DFT results

## Zn13In (Fm-3c)
DFT-r2SCAN results
plasma energy: 3.92 eV
rms Fermi velocity ⟨v_F²⟩^(1/2): 6.94 ×10⁵ m/s
ρ·λ: 24.6 ×10⁻¹⁶ Ω m²

## Pd2Au5Zn5 (C2/m)
DFT-r2SCAN results
plasma energy: 6.28 eV
rms Fermi velocity ⟨v_F²⟩^(1/2): 8.93 ×10⁵ m/s
ρ·λ: 12.0 ×10⁻¹⁶ Ω m²
ωp,min: 5.97 eV
maximum Drude plasma frequency: 6.62 eV
ρλ along the most favorable axis: 11.4 ×10⁻¹⁶ Ω m²

## ZrTi2Cu (P4/mmm)
DFT-r2SCAN results
plasma energy: 2.86 eV
rms Fermi velocity ⟨v_F²⟩^(1/2): 2.59 ×10⁵ m/s
ρ·λ: 16.9 ×10⁻¹⁶ Ω m²
ωp,min: 2.04 eV
maximum Drude plasma frequency: 3.19 eV
ρλ along the most favorable axis: 13.7 ×10⁻¹⁶ Ω m²

## SnTe5 (P2/m)
r²SCAN+rVV10 results
plasma energy: 4.32 eV
rms Fermi velocity ⟨v_F²⟩^(1/2): 7.56 ×10⁵ m/s
ρ·λ: 21.3 ×10⁻¹⁶ Ω m²
ωp,min: 3.75 eV
maximum Drude plasma frequency: 4.96 eV
ρλ along the most favorable axis: 16.7 ×10⁻¹⁶ Ω m²

## VCr3Pt12 (P4/mmm)
DFT-r2SCAN results
plasma energy: 4.40 eV
rms Fermi velocity ⟨v_F²⟩^(1/2): 3.02 ×10⁵ m/s
ρ·λ: 8.88 ×10⁻¹⁶ Ω m²
ωp,min: 3.83 eV
maximum Drude plasma frequency: 4.65 eV
ρλ along the most favorable axis: 7.87 ×10⁻¹⁶ Ω m²

## Ca2ZnGa2 (C2/m)
DFT-r2SCAN results
plasma energy: 3.65 eV
rms Fermi velocity ⟨v_F²⟩^(1/2): 4.31 ×10⁵ m/s
ρ·λ: 17.3 ×10⁻¹⁶ Ω m²
ωp,min: 3.04 eV
maximum Drude plasma frequency: 4.29 eV
ρλ along the most favorable axis: 12.9 ×10⁻¹⁶ Ω m²

## BaAlF6 (R-3m)
DFT-r2SCAN results
plasma energy: 0.73 eV
rms Fermi velocity ⟨v_F²⟩^(1/2): 0.85 ×10⁵ m/s
ρ·λ: 99.6 ×10⁻¹⁶ Ω m²
ωp,min: 0.44 eV
maximum Drude plasma frequency: 0.83 eV
ρλ along the most favorable axis: 79.8 ×10⁻¹⁶ Ω m²

## Ca2Pt4Zn3Al (P-4m2)
DFT-r2SCAN results
plasma energy: 4.50 eV
rms Fermi velocity ⟨v_F²⟩^(1/2): 6.58 ×10⁵ m/s
ρ·λ: 17.0 ×10⁻¹⁶ Ω m²
ωp,min: 4.07 eV
maximum Drude plasma frequency: 4.71 eV
ρλ along the most favorable axis: 15.4 ×10⁻¹⁶ Ω m²

## Ca2NiRhN2 (Pmmm)
DFT-r2SCAN results
plasma energy: 4.95 eV
rms Fermi velocity ⟨v_F²⟩^(1/2): 5.84 ×10⁵ m/s
ρ·λ: 12.3 ×10⁻¹⁶ Ω m²
ωp,min: 1.30 eV
maximum Drude plasma frequency: 6.32 eV
ρλ along the most favorable axis: 8.00 ×10⁻¹⁶ Ω m²

## MgZr2Co3 (P4/mmm)
DFT-r2SCAN results
plasma energy: 3.24 eV
rms Fermi velocity ⟨v_F²⟩^(1/2): 4.18 ×10⁵ m/s
ρ·λ: 21.2 ×10⁻¹⁶ Ω m²
ωp,min: 2.31 eV
maximum Drude plasma frequency: 3.61 eV
ρλ along the most favorable axis: 16.9 ×10⁻¹⁶ Ω m²

## Zr6RhSn2 (P-62m)
DFT-r2SCAN results
plasma energy: 3.72 eV
rms Fermi velocity ⟨v_F²⟩^(1/2): 3.54 ×10⁵ m/s
ρ·λ: 13.5 ×10⁻¹⁶ Ω m²
ωp,min: 2.26 eV
maximum Drude plasma frequency: 5.60 eV
ρλ along the most favorable axis: 6.41 ×10⁻¹⁶ Ω m²

## LaCu2Au10 (Fmmm)
DFT-r2SCAN results
plasma energy: 4.48 eV
rms Fermi velocity ⟨v_F²⟩^(1/2): 6.72 ×10⁵ m/s
ρ·λ: 17.6 ×10⁻¹⁶ Ω m²
ωp,min: 4.00 eV
maximum Drude plasma frequency: 4.92 eV
ρλ along the most favorable axis: 15.4 ×10⁻¹⁶ Ω m²

## La4Se3 (R-3m)
r²SCAN+rVV10 results
plasma energy: 2.41 eV
rms Fermi velocity ⟨v_F²⟩^(1/2): 3.80 ×10⁵ m/s
ρ·λ: 36.1 ×10⁻¹⁶ Ω m²
ωp,min: 1.09 eV
maximum Drude plasma frequency: 2.85 eV
ρλ along the most favorable axis: 26.7 ×10⁻¹⁶ Ω m²

## MgNiCu2 (I4/mmm)
DFT-r2SCAN results
plasma energy: 6.44 eV
rms Fermi velocity ⟨v_F²⟩^(1/2): 7.07 ×10⁵ m/s
ρ·λ: 8.55 ×10⁻¹⁶ Ω m²
ωp,min: 6.22 eV
maximum Drude plasma frequency: 6.86 eV
ρλ along the most favorable axis: 7.07 ×10⁻¹⁶ Ω m²

## Ba2AuIn3Ga4 (P-4m2)
DFT-r2SCAN results
plasma energy: 4.37 eV
rms Fermi velocity ⟨v_F²⟩^(1/2): 7.26 ×10⁵ m/s
ρ·λ: 19.9 ×10⁻¹⁶ Ω m²
ωp,min: 2.91 eV
maximum Drude plasma frequency: 4.93 eV
ρλ along the most favorable axis: 15.5 ×10⁻¹⁶ Ω m²

## Zr2CuAs (P2_1/m)
DFT-r2SCAN results
plasma energy: 3.60 eV
rms Fermi velocity ⟨v_F²⟩^(1/2): 3.69 ×10⁵ m/s
ρ·λ: 14.8 ×10⁻¹⁶ Ω m²
ωp,min: 2.40 eV
maximum Drude plasma frequency: 4.93 eV
ρλ along the most favorable axis: 7.81 ×10⁻¹⁶ Ω m²